Simulation summary

AM05 run on Mg2ScPd3 [P4/mmm], +3% uniaxial strain along [110] finished: average volume per atom = 16.4 Å3/atom